{"formula": "V₁₈CuNi₂P₃", "sg": "P3", "xc": "DFT (PBEsol)", "density of states within about 0.4 eV of the Fermi level [states/eV per atom]": 1.106, "energy of mixing from V6NiP and V6CuP in the P3 structure [meV/atom]": -1.111}
{"formula": "Rb2NaIrCl6", "sg": "P-3m1", "case": "(11-20) surface, 10.5 Å film", "xc": "BLYP", "remark": "doubtful: it includes the strain energy of another functional's geometry", "surface energy [J/m2]": 0.2}
{"formula": "Ta₂Nb₂CrN₅", "sg": "I4mm", "xc": "DFT (PBEsol)", "remark": "not the ground state; without LO-TO splitting", "top optical phonon [cm-1]": 603}
{"formula": "Pb₈Sn₂SeS₅Te₄", "sg": "Amm2", "xc": "DFT (PBEsol)", "energy of formation [eV/atom]": -0.4}